{"formula": "hexagonal TiVIr₆", "sg": "P-6m2, no. 187", "case": "at 10 GPa", "xc": "MS1", "density of states within about 0.2 eV of the Fermi energy [states/eV per atom]": 0.568}
{"formula": "monoclinic MoP₂", "sg": "C2/m, no. 12", "case": "under uniaxial strain of -2.4% in the [001] direction", "xc": "PBEsol", "density of states within about 0.2 eV of the Fermi energy [states/eV per atom]": 0.264, "strain energy per atom [meV per atom]": 8.379, "axial stress under uniaxial loading (tensile positive) [GPa]": -7.546}
{"formula": "tetragonal NdBiTe", "sg": "P4/nmm, no. 129", "xc": "PBEsol", "remark": "doubtful: the run may have ended in a false, metastable or unconverged electronic or spin state", "density of states within about 0.2 eV of the Fermi energy [states/eV per atom]": 5.189, "spin polarization P close to the Fermi level [%]": 95.19}
{"formula": "monoclinic AgCu₃", "sg": "C2/m, no. 12", "case": "(001) biaxial strain, ε∥ = +2.4%, ε⊥ = 0", "xc": "LDA", "density of states within about 0.2 eV of the Fermi energy [states/eV per atom]": 0.312, "Fermi velocity averaged over the Fermi surface [10⁵ m/s]": 9.894, "strain energy per atom [meV per atom]": 16.13, "mean in-plane stress (negative in compression) [GPa]": 8.157}
{"formula": "Nb3In", "sg": "P63/mmc", "xc": "PBEsol", "density of states within about 0.2 eV of the Fermi energy [states/eV per atom]": 1.307}
{"formula": "monoclinic Sn₂InTe₄", "sg": "P2/m, no. 10", "xc": "r2SCAN", "density of states within about 0.2 eV of the Fermi energy [states/eV per atom]": 0.349, "VRH shear modulus G [GPa]": 19.78, "Young's modulus E in the Hill approximation [GPa]": 49.92, "Poisson's ratio νH in the Hill approximation": 0.262, "longitudinal sound speed in the polycrystalline material [km/s]": 3.146, "polycrystalline transverse sound velocity [km/s]": 1.787}
{"formula": "tetragonal Co₄Ru₅", "sg": "I4/mmm, no. 139", "case": "under uniaxial strain of +2% in the [110] direction", "xc": "mTASK", "density of states within about 0.2 eV of the Fermi energy [states/eV per atom]": 1.157}
{"formula": "cubic CrCu₂Pd", "sg": "Fm-3m, no. 225", "xc": "PBEsol+SOC", "remark": "not the ground state", "density of states within about 0.2 eV of the Fermi energy [states/eV per atom]": 0.979, "maximum local spin moment [Bohr magnetons]": 3.308, "maximum magnitude of the site-projected orbital moment [Bohr magnetons]": 0.010}
{"formula": "monoclinic NbPt₂SSe₅", "sg": "Cm, no. 8", "xc": "r2SCAN+D3(BJ)", "density of states within about 0.2 eV of the Fermi energy [states/eV per atom]": 0.419}
{"formula": "tetragonal SrMnP", "sg": "P4/nmm, no. 129", "case": "at 1.5 GPa", "xc": "HSE06", "remark": "doubtful: the cell isn't fully relaxed", "density of states within about 0.2 eV of the Fermi energy [states/eV per atom]": 0.302, "spin polarization P close to the Fermi level [%]": -11.57, "maximum local spin moment [Bohr magnetons]": 3.921}
{"formula": "PtIrGeSi", "sg": "Pm", "case": "-1.5% biaxial strain in the (010) plane", "xc": "rev-vdW-DF2", "density of states within about 0.2 eV of the Fermi energy [states/eV per atom]": 0.164, "strain energy per atom [meV per atom]": 6.778, "mean in-plane stress (negative in compression) [GPa]": -4.759}
{"formula": "CdRhTe", "sg": "F-43m", "xc": "PBEsol", "density of states within about 0.2 eV of the Fermi energy [states/eV per atom]": 0.555, "Fermi velocity averaged over the Fermi surface [10⁵ m/s]": 5.613, "VRH shear modulus G [GPa]": 20.73, "Young's modulus E in the Hill approximation [GPa]": 58.47, "C11 [GPa]": 145.0, "C12 [GPa]": 90.80}
{"formula": "RuPtP", "sg": "F-43m", "xc": "SCAN", "density of states within about 0.2 eV of the Fermi energy [states/eV per atom]": 0.328, "Fermi velocity averaged over the Fermi surface [10⁵ m/s]": 8.970}
{"formula": "CaIrO3", "sg": "P6322", "case": "+1% biaxial strain in the (0001) plane", "xc": "HISS", "density of states within about 0.2 eV of the Fermi energy [states/eV per atom]": 0.377, "strain energy per atom [meV per atom]": 1.790, "mean in-plane stress (negative in compression) [GPa]": 2.088}
{"formula": "tetragonal TiPd₂", "sg": "I4/mmm, no. 139", "case": "at 20 GPa", "xc": "SCAN", "density of states within about 0.2 eV of the Fermi energy [states/eV per atom]": 0.591, "Fermi velocity averaged over the Fermi surface [10⁵ m/s]": 3.659}
{"formula": "Ge", "sg": "Im-3m", "xc": "WC", "density of states within about 0.2 eV of the Fermi energy [states/eV per atom]": 0.500, "Fermi velocity averaged over the Fermi surface [10⁵ m/s]": 15.61}
{"formula": "cubic HfAgZn₂", "sg": "Fm-3m, no. 225", "case": "with the lattice vectors of LaAgZn₂", "xc": "r2SCAN", "density of states within about 0.2 eV of the Fermi energy [states/eV per atom]": 0.494, "Fermi velocity averaged over the Fermi surface [10⁵ m/s]": 5.561, "VRH shear modulus G [GPa]": 11.12, "Young's modulus E in the Hill approximation [GPa]": 29.38, "C11 [GPa]": 35.44, "C12 [GPa]": 23.40}
{"formula": "tetragonal ScZrBi", "sg": "I4/mmm, no. 139", "case": "-3% isotropic strain within the (110) plane", "xc": "vdW-DF2", "density of states within about 0.2 eV of the Fermi energy [states/eV per atom]": 1.254, "strain energy per atom [meV per atom]": 19.96, "mean in-plane stress (negative in compression) [GPa]": -4.303}
{"formula": "orthorhombic Sr₂PdPtAu₂Al₄", "sg": "Amm2, no. 38", "case": "with the lattice vectors of Ca₂PdPtAu₂Al₄", "xc": "r2SCAN", "density of states within about 0.2 eV of the Fermi energy [states/eV per atom]": 0.462}
{"formula": "rhombohedral Sc₄IrNi₂Zn", "sg": "R-3m, no. 166", "xc": "PBEsol", "density of states within about 0.2 eV of the Fermi energy [states/eV per atom]": 0.621}
{"formula": "rhombohedral NbZn₄", "sg": "R-3m, no. 166", "case": "with the lattice vectors of NbAu₄", "xc": "PBEsol", "density of states within about 0.2 eV of the Fermi energy [states/eV per atom]": 0.595}
{"formula": "tetragonal V₈Zn", "sg": "I4/mmm, no. 139", "case": "+1% [100] uniaxial strain, lateral dimensions fixed", "xc": "r2SCAN", "remark": "doubtful: the average over energy may be far from the value at the Fermi level itself, and can even change the other way", "density of states within about 0.2 eV of the Fermi energy [states/eV per atom]": 1.185}
{"formula": "orthorhombic Hg₃GeS₂Se₂", "sg": "Cmmm, no. 65", "xc": "LDA", "density of states within about 0.2 eV of the Fermi energy [states/eV per atom]": 0.295}
{"formula": "tetragonal NpSe₂", "sg": "P4/nmm, no. 129", "xc": "mBEEF", "density of states within about 0.2 eV of the Fermi energy [states/eV per atom]": 2.037, "spin polarization P close to the Fermi level [%]": 92.46, "maximum local spin moment [Bohr magnetons]": 3.932}